Relaxed structures from a DFT study of the reaction Rh(C2H4)2(acac)* → Rh(C2H4)2* + acac* on Rh(111) precovered with 11.4 Al per nm²

They can include metastable forms and reference structures, such as a clean host or a free molecule. Learned potentials proposed many of the starting structures, and made any amorphous part.

A slab (Al18Rh100), relaxed in rev-vdW-DF2 with the first 50 atoms held:
118
Lattice="13.4753 0 0 -6.7377 11.67 0 0 0 27.5" pbc="T T F"
Rh 0 1.556 6
Rh 2.695 1.556 6
Rh 5.39 1.556 6
Rh 8.085 1.556 6
Rh 10.78 1.556 6
Rh -1.347 3.89 6
Rh 1.348 3.89 6
Rh 4.043 3.89 6
Rh 6.738 3.89 6
Rh 9.433 3.89 6
Rh -2.695 6.224 6
Rh 0 6.224 6
Rh 2.695 6.224 6
Rh 5.39 6.224 6
Rh 8.085 6.224 6
Rh -4.043 8.558 6
Rh -1.347 8.558 6
Rh 1.348 8.558 6
Rh 4.043 8.558 6
Rh 6.738 8.558 6
Rh -5.39 10.892 6
Rh -2.695 10.892 6
Rh 0 10.892 6
Rh 2.695 10.892 6
Rh 5.39 10.892 6
Rh 1.348 0.778 8.2
Rh 4.043 0.778 8.2
Rh 6.738 0.778 8.2
Rh 9.433 0.778 8.2
Rh 12.128 0.778 8.2
Rh 0 3.112 8.2
Rh 2.695 3.112 8.2
Rh 5.39 3.112 8.2
Rh 8.085 3.112 8.2
Rh 10.78 3.112 8.2
Rh -1.347 5.446 8.2
Rh 1.348 5.446 8.2
Rh 4.043 5.446 8.2
Rh 6.738 5.446 8.2
Rh 9.433 5.446 8.2
Rh -2.695 7.78 8.2
Rh 0 7.78 8.2
Rh 2.695 7.78 8.2
Rh 5.39 7.78 8.2
Rh 8.085 7.78 8.2
Rh -4.043 10.114 8.2
Rh -1.347 10.114 8.2
Rh 1.348 10.114 8.2
Rh 4.043 10.114 8.2
Rh 6.738 10.114 8.2
Rh 4.048 2.329 10.348
Rh 1.348 7.001 10.349
Rh -5.387 9.336 10.344
Rh 2.697 -0.001 10.353
Rh 5.379 0.002 10.362
Rh 8.082 0 10.352
Rh 10.782 -0.001 10.386
Rh 13.472 0.001 10.369
Rh -1.344 2.331 10.361
Rh 1.346 2.337 10.371
Rh 6.733 2.339 10.363
Rh 9.43 2.334 10.354
Rh 0.005 4.668 10.363
Rh 2.698 4.673 10.374
Rh 5.394 4.666 10.357
Rh 8.089 4.67 10.372
Rh 10.77 4.672 10.356
Rh -4.04 7 10.38
Rh -1.357 7.008 10.353
Rh 4.054 6.998 10.372
Rh 6.74 7.002 10.354
Rh -2.696 9.336 10.373
Rh 0.008 9.332 10.368
Rh 2.687 9.333 10.376
Rh 5.383 9.331 10.371
Rh 2.679 1.566 12.563
Rh 8.082 1.56 12.55
Rh 10.771 1.569 12.616
Rh -1.347 3.878 12.554
Rh 1.339 3.909 12.647
Rh 4.043 3.904 12.564
Rh 6.719 3.899 12.622
Rh 9.423 3.875 12.614
Rh -2.682 6.22 12.648
Rh 0.02 6.233 12.557
Rh 2.696 6.234 12.615
Rh 5.385 6.226 12.628
Rh 8.062 6.235 12.604
Rh 1.352 8.54 12.623
Rh -1.338 8.572 12.603
Rh 4.036 8.554 12.626
Rh 6.721 8.555 12.566
Rh -5.405 10.91 12.565
Rh -2.709 10.909 12.625
Rh -0.003 10.894 12.556
Rh 5.376 10.893 12.623
Rh 0.003 1.565 12.695
Rh 5.372 1.57 12.68
Rh -4.07 8.581 12.652
Rh 2.664 10.89 12.674
Al 1.597 0.653 14.595
Al 12.099 0.742 14.618
Al 9.34 0.985 14.585
Al 6.844 2.325 14.596
Al 3.799 2.477 14.568
Al -0.063 3.255 14.61
Al 10.84 4.464 14.559
Al 8.005 4.72 14.582
Al 4.081 5.344 14.583
Al 1.32 5.667 14.594
Al 9.381 7.003 14.609
Al -1.142 7.052 14.564
Al 5.526 7.753 14.592
Al -2.685 9.366 14.608
Al 7.813 9.504 14.572
Al 1.096 9.985 14.573
Al 3.992 10.031 14.625
Al -1.274 11.611 14.596
